DFT results

r2SCAN+rVV10 predicts that the reaction O-SiH2(NEt2)* + O3 → O-SiH(NEt2)(OOOH)* (oxidant's insertion; following O-H* + SiH2(NEt2)2 → O-SiH2(NEt2)* + HNEt2; the grafted Si is bonded to one O of the surface) on α-cristobalite SiO2(101) with 4.9 single Si-OH groups per nm² (periodic surface cell, 1.63 nm²) has a Bader charge of the reacting Si atom at the transition state of 2.95 e and a Bader charge of the reacting H atom at the transition state of -0.34 e.